Simulation summary

* MgSiPAs, (010) surface slab, thickness ≈ 8 Å, indexed as {110} in the underlying tetragonal cell, Bi substituted for the outermost As: PBEsol valence band maximum below the vacuum level 4.8 eV
* trigonal Mg₃Cd₂ZnS₆ (magnesium cadmium zinc sulfide) (space group P3m1), Al_{Zn} center, on 1 of 4 sublattice sites: HSE06 theoretical max. energy gap near E_F 2.584 eV, theoretical gap between the highest occupied and lowest unoccupied levels 0.000 eV